At the HSE03 level, RbKBrI (P4/mmm) shows a computed band gap of 4.80 eV.

According to rigid-ion Morse (force field), a (100)-oriented surface of MgZn3O4 (Imm2) (6.9 Å thick) has an E_surf of 1.14 J/m^2.

According to DFT (LDA), a (11-20)-oriented surface of PbSnSeTe (R3m) (8.8 Å thick) (remark: doubtful: it includes the strain energy of another functional's geometry) has an E_surf of 0.38 J/m^2.

At the MACE-MPA-0 (machine-learned potential) level, Fe substituting for Pd in PdAu (R-3m) (1 in 16) shows a substitution energy of 0.18 eV.